LAK predicts that Pd3Ir (C2/c) has an electronic density of states near the Fermi level (within about 0.2 eV) of 1.343 states/eV per atom.
rev-vdW-DF2 predicts that ReSSe (P63mc, no. 186) has an electronic density of states near the Fermi level (within about 0.2 eV) of 0.754 states/eV per atom.
PBE predicts that TaVO4 (Cmmm) (on the lattice of TaNbO4) has an electronic density of states near the Fermi level (within about 0.2 eV) of 0.429 states/eV per atom, a spin polarisation near the Fermi level of 82.15 % and a largest local magnetic moment (spin contribution) of 1.705 μB.
PBEsol predicts that In3Au2Sb (R3m, no. 160) (ε_biax = -0.75% in the (0001) plane) has an electronic density of states near the Fermi level (within about 0.2 eV) of 0.373 states/eV per atom and a ⟨σ∥⟩ (tension positive) of -0.518 GPa.
r2SCAN gives CuW (P4/nmm, no. 129) an electronic density of states near the Fermi level (within about 0.2 eV) of 0.497 states/eV per atom and a mean Fermi speed of 4.456 10⁵ m/s.
SCAN predicts that Ag2AuSn (P3m1) (on the lattice of Ag2CuSn) (remark: doubtful) has an electronic density of states near the Fermi level (within about 0.2 eV) of 0.287 states/eV per atom.
WC gives CuMgO2 (P-6m2, no. 187) (remark: doubtful: a missing or small moment may come from starting with too little spin, or none) an electronic density of states near the Fermi level (within about 0.2 eV) of 0.449 states/eV per atom and a mean Fermi speed of 2.875 10⁵ m/s.
PBE predicts that Ti2NbHfSi4 (Pmmm, no. 47) has an electronic density of states near the Fermi level (within about 0.2 eV) of 0.548 states/eV per atom.
rSCAN gives ReCr3 (P4/mmm, no. 123) an electronic density of states near the Fermi level (within about 0.2 eV) of 1.003 states/eV per atom and a mean Fermi speed of 3.788 10⁵ m/s.
WC gives NbTiSr2O6 (P4/mmm, no. 123) (ε_biax = -3% in the (001) plane) an electronic density of states near the Fermi level (within about 0.2 eV) of 0.191 states/eV per atom.
LDA gives GeSi5C2 (R3m, no. 160) (ε_biax = +1% in the (0001) plane) an electronic density of states near the Fermi level (within about 0.2 eV) of 0.227 states/eV per atom.
optB86b-vdW gives WCoSi2 (P4/mmm, no. 123) an electronic density of states near the Fermi level (within about 0.2 eV) of 0.635 states/eV per atom and a mean Fermi speed of 4.538 10⁵ m/s.
PBEsol gives SnCoCuAg (F-43m, no. 216) an electronic density of states near the Fermi level (within about 0.2 eV) of 0.686 states/eV per atom, a mean Fermi speed of 4.569 10⁵ m/s, a spin polarisation near the Fermi level of -31.53 % and a largest local magnetic moment (spin contribution) of 0.636 μB.
PBEsol gives Cu2CeGe2 (I4/mmm, no. 139) (remark: doubtful) an electronic density of states near the Fermi level (within about 0.2 eV) of 1.168 states/eV per atom and a spin polarisation near the Fermi level of 62.13 %.
PBEsol+D3 predicts that Mg2TlIn (F-43m) has an electronic density of states near the Fermi level (within about 0.2 eV) of 0.405 states/eV per atom.
r2SCAN predicts that Sb2Al3P2As3 (R3m) has an electronic density of states near the Fermi level (within about 0.2 eV) of 0.214 states/eV per atom.
PBE gives NiPdPtFe (Pmmm, no. 47) an electronic density of states near the Fermi level (within about 0.2 eV) of 0.812 states/eV per atom, a mean Fermi speed of 3.113 10⁵ m/s, a spin polarisation near the Fermi level of -56.54 % and a largest local magnetic moment (spin contribution) of 3.068 μB.
PBEsol gives Sn2AgCo (P-3m1, no. 164) an electronic density of states near the Fermi level (within about 0.2 eV) of 0.646 states/eV per atom and a mean Fermi speed of 5.364 10⁵ m/s.
PBEsol predicts that SnPbBa2O6 (P4/mmm, no. 123) (+1.5% [100] uniaxial strain, lateral dimensions fixed) (remark: doubtful) has an electronic density of states near the Fermi level (within about 0.2 eV) of 0.060 states/eV per atom.
SCAN gives Ni2SSe (P-6m2, no. 187) (at a pressure of 1.5 GPa) an electronic density of states near the Fermi level (within about 0.2 eV) of 0.591 states/eV per atom and a mean Fermi speed of 3.866 10⁵ m/s.
LDA predicts that ScSn2 (Fd-3m) has an electronic density of states near the Fermi level (within about 0.2 eV) of 1.175 states/eV per atom.
PBE predicts that MgGe2SnTe5 (P3m1) has an electronic density of states near the Fermi level (within about 0.2 eV) of 0.614 states/eV per atom.
PW91 gives Ba2FeNbO6 (barium ferroniobate) (P4/mmm, no. 123) (ε_biax = +2% in the (001) plane) an electronic density of states near the Fermi level (within about 0.2 eV) of 0.232 states/eV per atom, a spin polarisation near the Fermi level of -35.55 % and a largest local magnetic moment (spin contribution) of 3.590 μB.
PBE predicts that Sr2RuSnO6 (I4/m) (+1.2% uniaxial strain along [100]) (remark: not the ground state) has an electronic density of states near the Fermi level (within about 0.2 eV) of 0.396 states/eV per atom, a spin polarisation near the Fermi level of -99.56 %, a largest local magnetic moment (spin contribution) of 1.415 μB, a ΔE vs. the undeformed cell of 0.696 meV/atom and an axial stress under uniaxial loading (tensile positive) of 1.829 GPa.
MS2 gives B1 hafnium(III) nitride an electronic density of states near the Fermi level (within about 0.2 eV) of 0.296 states/eV per atom and a mean Fermi speed of 11.14 10⁵ m/s.
PBEsol gives In2Ni3Pd3Sb2 (Pmm2, no. 25) an electronic density of states near the Fermi level (within about 0.2 eV) of 0.512 states/eV per atom.
r2SCAN gives cubic GaMn3 (Fm-3m, no. 225) an electronic density of states near the Fermi level (within about 0.2 eV) of 0.452 states/eV per atom, a mean Fermi speed of 2.878 10⁵ m/s and a largest local magnetic moment (spin contribution) of 3.366 μB. As measured, GaMn3 (D0_22, I4/mmm) has an ordered moment of 3.29 μB (for Mn, 2b site, total magnitude, tilted 21 deg from c-axis, neutron diffraction).
PBEsol predicts that an isolated sheet of GeGa2Te4 has an electronic density of states near the Fermi level (within about 0.2 eV) of 0.231 states/eV per atom.
r²SCAN+rVV10 predicts that Pb2NBr (R-3m, no. 166) (in the unit cell of Pb2NI) has an electronic density of states near the Fermi level (within about 0.2 eV) of 0.092 states/eV per atom.
PBE predicts that HfTaC (R3m) has an electronic density of states near the Fermi level (within about 0.2 eV) of 0.602 states/eV per atom and a mean Fermi speed of 4.192 10⁵ m/s.
PBE predicts that cubic Laves phase Al2Sc has an electronic density of states near the Fermi level (within about 0.2 eV) of 0.618 states/eV per atom.
PBEsol predicts that elemental bismuth-V has an electronic density of states near the Fermi level (within about 0.2 eV) of 0.640 states/eV per atom and a mean Fermi speed of 13.82 10⁵ m/s.